amorphous Al$_2$O$_3$ on an amorphous SiO$_2$ substrate, O atom (bonded to 2 Si at 1.55 to 1.68 Å with an angle of 146°; 2.4 Å from the defect's centre; 6.4 Å into the amorphous SiO2 from the interface) at an O vacancy (charge +2; 5.9 Å into the amorphous SiO2 from the interface) in a stack by r²SCAN ΔSCF on HSE06 geometries (remark: atoms' shifts narrowly missed their lab check; one small model of the interface; a final state kept from drawing electrons into an empty level) -> core-level O 1s binding-energy shift (relative to the same atom without the defect) 3.27 eV
amorphous SiO$_2$ surface at a coverage of 4.1 OH per nm², O atom (in H3OSi; bonded to H and Si; accepting an H bond from O, donating an H bond to O) of the adsorbed product of the step O-SiH2I* + H2O → O-SiH2(OH)* + HI (earlier: SiH2I2 binds at O-H and loses I as HI), adsorption density 0.69 nm⁻² by PBEsol ΔSCF on r²SCAN+rVV10 geometries (remark: not checked against measurements; one small patch, and a learned potential made the glass; the surface is metastable, as it has a lower form; the product may have lower forms) -> core-level O 1s binding-energy shift (relative to O bonded to 2 H in gaseous H2O) -1.55 eV
amorphous Al$_2$O$_3$ on an amorphous InGaZnO$_4$ substrate, O atom (bonded to 3 Al at 1.81 to 1.88 Å; 0.6 Å into the amorphous Al2O3 from the interface) in a stack by HSE06 ΔSCF (remark: atoms' shifts narrowly missed their lab check; one small model of the interface; the band offset between the layers probably has the wrong sign) -> core-level O 1s binding-energy shift (relative to the mean line inside the amorphous InGaZnO4) 0.21 eV
amorphous InGaZnO$_4$ cooled from the melt at 270 K/ps, O atom (of those within 4 Å) whose 1s level changes most at interstitial H (charge -1) by r²SCAN ΔSCF (remark: not checked against measurements; a learned potential made the glass; without the cell's charged background, about 0.2 eV higher per unit of positive charge; some sites aren't minima in HSE06; some sites include a lasting rearrangement of the glass; most sites probably have a lower form) -> core-level O 1s binding-energy shift (relative to its element's mean in the defect-free film, mean over 32 sites) -0.23 eV, core-level O 1s binding-energy shift (relative to its element's mean in the defect-free film, lowest of 32 sites) -1.16 eV, core-level O 1s binding-energy shift (relative to its element's mean in the defect-free film, highest of 32 sites) 0.45 eV, core-level O 1s binding-energy shift (relative to its element's mean in the defect-free film, mean over the 3 sites where it's bonded to 1 Ga and 3 Zn) 0.12 eV, core-level O 1s binding-energy shift (relative to its element's mean in the defect-free film, mean over the 6 sites where it's bonded to 2 In and 1 Ga) -0.18 eV, core-level O 1s binding-energy shift (relative to its element's mean in the defect-free film, mean over the 3 sites where it's bonded to 1 In and 2 Ga) -0.14 eV
monoclinic HfO2(010) between W(110) electrodes with 5.6 more O per nm², added O atom (bonded to 1 Hf at 2.00 Å and 2 W at 2.03 to 2.09 Å; 1.5 Å into the monoclinic HfO2(010) from the electrode's outer plane) at interstitial O (1.5 Å into the monoclinic HfO2(010) from the electrode's outer plane) in a stack by LAK ΔSCF on r²SCAN geometries (remark: atoms' shifts narrowly missed their lab check; one small model of the interface; the shift's zero is unsure by a few tenths of an eV) -> core-level O 1s binding-energy shift (relative to the mean line 3 to 5.5 Å from the metal in the monoclinic HfO2(010) without the defect) -0.82 eV
non-crystalline In-Zn oxide of metal composition In:Zn = 1:1, O atom (neighbours In at 2.15 Å (which has 5 O), In at 2.21 Å (6 O), In at 2.26 Å (6 O), In at 2.45 Å (5 O)), quenched, defect-free, sample ID 2 by r²SCAN ΔSCF (remark: not checked against measurements; a learned potential made the glass) -> core-level O 1s binding-energy shift (relative to its element's mean in the defect-free film) -0.19 eV
amorphous In-Ga-Zn oxide (In:Ga:Zn = 1:2:1), O atom (neighbours Ga at 1.81 Å (which has 4 O), Ga at 1.89 Å (5 O), Zn at 2.07 Å (5 O), Zn at 2.43 Å (5 O); 2.55 Å from the defect) at an O vacancy holding one H (charge -1; as H on metal; the missing O was bonded to 1 In, 2 Ga and 1 Zn; nearest metals Ga at 1.6 Å, In at 1.8 Å, Ga at 2.1 Å, Zn at 2.6 Å and Zn at 3.6 Å) by HSE06 ΔSCF on r²SCAN geometries (remark: not checked against measurements; a learned potential made the glass; metals trap two of the electrons, and in HSE06 such forms are almost never as stable as charge +1; without the cell's charged background, about 0.2 eV higher per unit of positive charge) -> core-level O 1s binding-energy shift (relative to its element's mean in the defect-free film) -0.75 eV
monoclinic ZrO$_2$, Pt$_{\mathrm{Zr}}$ center, charge 0, atom: O with 3 Zr at 2.07 to 2.13 Å, 2.9 Å from the defect by HSE06 ΔSCF on r²SCAN geometries (remark: such values missed their lab check) -> core-level O 1s binding-energy shift (relative to the same site in the perfect crystal) -0.71 eV, core-level O 1s binding-energy shift (relative to the mean over O's sites in the perfect crystal) -0.46 eV